{"compound": "CaZn₂As₂", "space_group": "P3̄m1", "method": "PET-OMAD-S (machine-learned potential)", "G_VRH [GPa]": 35.38, "VRH Young's modulus [GPa]": 89.27, "C11 [GPa]": 128.9, "C12 [GPa]": 37.98, "C13 [GPa]": 33.17, "C33 [GPa]": 100.2}
{"compound": "ordered ZnS₀.₂₅Te₀.₇₅", "space_group": "R3m", "method": "Stillinger-Weber (force field)", "volume [Å³/atom]": 26}
{"compound": "YBiO₂I₂", "space_group": "P4mm", "system": "biaxial ε_∥ = +3%, (001) plane", "method": "MACE-MPA-0+D3(BJ) (machine-learned potential)", "volume [Å³/atom]": 25}
{"compound": "CdZn4Te5", "space_group": "P3m1", "system": "+2% biaxial strain in the (0001) plane, other dimensions held", "method": "DFT-PBEsol", "energy relative to the unstrained structure [meV per atom]": 7.700, "avg. in-plane stress (+ = tension) [GPa]": 2.026}
{"compound": "ZrTi2Se6", "space_group": "P-3m1", "method": "r2SCAN+D3(BJ)", "volume [Å³/atom]": 23}
{"compound": "Hf2SnS4Se2", "space_group": "Cm", "method": "r2SCAN+rVV10+SOC", "volume [Å³/atom]": 24}
{"compound": "Nb", "system": "biaxial ε_∥ = -2%, (001) plane", "method": "SevenNet-0 (machine-learned potential)", "energy relative to the unstrained structure [meV per atom]": 6.536, "avg. in-plane stress (+ = tension) [GPa]": -2.870}
{"compound": "Rb₃InI₄", "space_group": "Cmmm", "method": "DFT-PBEsol", "compression modulus [GPa]": 13}
{"compound": "ordered NaMgP₀.₅As₀.₅", "space_group": "P4mm", "method": "DFT-PBEsol", "remark": "doubtful", "hole effective mass m_h* harmonically averaged over directions [m_0]": 0.318}
{"compound": "Y3InN", "space_group": "Pm-3m", "method": "AM05", "formation energy from the elements [eV per atom]": -1.2}
{"compound": "TaAgAl", "space_group": "I4mm", "method": "r2SCAN+D3(BJ)", "ρλ perpendicular to the c-axis [10⁻¹⁶ Ω m²]": 14.48, "c-axis resistivity–mean free path product [10⁻¹⁶ Ω m²]": 15.49}
{"compound": "Ba₄BiCl₅", "space_group": "Immm", "method": "DFT-PBEsol", "wavenumber of the lowest-lying optical phonon at the Brillouin zone centre (negative if imaginary) [cm-1]": 39.19}